* AgTi$_{2}$ [I4/mmm], ε = -1.5% along [001], all other strain components zero: HSE12s (remark: without LO-TO splitting) highest zone-center phonon 321 cm⁻¹
* BiLu$_{2}$NbO$_{8}$ [C2]: PBEsol volume 12.1 Å³ per atom
* Rh$_{2}$SiZn [P4/mmm], at the lattice parameters of Rh$_{2}$ZnAl: HSE06 density of states within about 0.2 eV of the Fermi level 0.273 states/eV per atom, mean Fermi velocity 5.380 10⁵ m/s
* gallium(III) telluride [C2/m]: r2SCAN (remark: doubtful: it includes the strain energy of another functional's geometry) formation energy -0.31 eV per atom; vs lab value: Ga2Te3 (F-43m): formation enthalpy = -199 kJ/mol (298 K, calorimetry)
* HgPbSe [P3m1]: optPBE-vdW (remark: doubtful: it relaxed to a cell whose proportions differ from the given one's by over 8%) elastic Debye temperature 94.82 K
* iron monosilicide [P6$_{3}$/mmc]: r2SCAN+SOC density of states within about 0.2 eV of the Fermi level 0.713 states/eV per atom, largest spin moment on one atom 2.211 μB, largest orbital moment on one atom, in size 0.065 μB, energy relative to the CsCl type structure 644.7 meV/atom
* ordered TaW$_{0.5}$Mo$_{0.5}$ [Fm$\bar{3}$m]: HSE06 volume 16.6 Å³ per atom
* Ir$_{2}$ZnZr [P4/mmm]: vdW-DF3-opt1 (remark: without LO-TO splitting) highest zone-center phonon 222 cm⁻¹
* 2H-tantalum disulfide [P6$_{3}$/mmc], (0001) in-plane biaxial strain of +1.5%: HSE06+D3(BJ) lowest optical phonon at the zone centre (negative if imaginary) 34.70 cm⁻¹
* MgZn3Se3Te [Amm2], +3% biaxial strain in the (001) plane: PBEsol (remark: doubtful) static dielectric constant 10.3
* tetradymite (Bi$_{2}$STe$_{2}$) [R$\bar{3}$m], sheared by +1.2% between the [11$\bar{2}$0] and [0001] axes: LDA energy relative to the unstrained cell 0.395 meV/atom, shear stress 0.352 GPa
* AlIrZn$_{2}$ [I$\bar{4}$m2]: HSE06 (remark: doubtful: it includes the strain energy of another functional's geometry) formation energy -0.46 eV per atom